Simulation summary

According to rVV10, an antimony substitutional on tungsten in trigonal WMo$_3$Se$_2$Te$_6$ (space group P3m1, no. 156) (substituted fraction x = 1/4) (remark: doubtful) has a ΔE$_{sub}$ of 2.92 eV.

According to PBE+D3(BJ), Ta substituting for Nb in NbWS3Te (space group P3m1) (1 in 4) has a ΔE$_{sub}$ of 0.16 eV.

At the PBE+D3(BJ) level, a sulfur substitutional on selenium in trigonal HfTeSe (space group P3m1, no. 156) (substituted fraction x = 1/9) shows a ΔE$_{sub}$ of -0.51 eV.

According to r²SCAN+D3(BJ)-ATM, a hafnium substitutional on scandium in half-Heusler ScPtSb (substituted fraction x = 1/16) has a ΔE$_{sub}$ of 1.59 eV.

At the PET-MAD-S 1.6 (machine-learned potential) level, an arsenic substitutional on silicon (next to 6 Cu and 3 Sc) in hexagonal ScCuSi (space group P$\bar{6}$2m, no. 189) (substituted fraction x = 1/9) shows a ΔE$_{sub}$ of -0.36 eV.

At the LDA level, a selenium substitutional on sulfur (next to 1 Hg and 3 Zn) in hexagonal HgZnS$_2$ (space group P6$_3$mc, no. 186) (substituted fraction x = 1/16) (remark: doubtful: it includes the strain energy of another functional's geometry) shows a ΔE$_{sub}$ of 0.32 eV.

According to PBEsol, a niobium substitutional on vanadium in tetragonal VCoSi (space group I$\bar{4}$m2, no. 119) (at a (001) biaxial strain of -1% (ordered structure's axes), site fraction 1/8) has a ΔE$_{sub}$ of 0.04 eV.

According to revTPSS, a titanium substitutional on zirconium in tetragonal ZrSiS (space group P4/nmm, no. 129) (-2.4% (001) epitaxial strain, dopant fraction 1/8) (remark: doubtful: it includes the strain energy of another functional's geometry) has a ΔE$_{sub}$ of 0.74 eV.

At the r²SCAN level, a selenium substitutional on arsenic (next to 1 Al and 3 Ga) in CuPt-ordered GaAlAs$_2$ (substituted fraction x = 1/14) (remark: doubtful: it includes the strain energy of another functional's geometry) shows a ΔE$_{sub}$ of 0.71 eV.

According to PET-MAD-S 1.6 (machine-learned potential), a silver substitutional on platinum in orthorhombic Ti$_2$PtNiSi$_2$ (space group Pmn2$_1$, no. 31) (substituted fraction x = 1/4) has a ΔE$_{sub}$ of 2.60 eV.

According to PBE, a tellurium substitutional on arsenic in tetragonal In$_3$P$_2$As (space group I$\bar{4}$m2, no. 119) (substituted fraction x = 1/5) (remark: doubtful: it includes the strain energy of another functional's geometry) has a ΔE$_{sub}$ of 0.52 eV.

At the PBEsol level, a sulfur substitutional on bromine in trigonal LiCrPBr (space group P3m1, no. 156) (substituted fraction x = 1/9) shows a ΔE$_{sub}$ of 0.10 eV.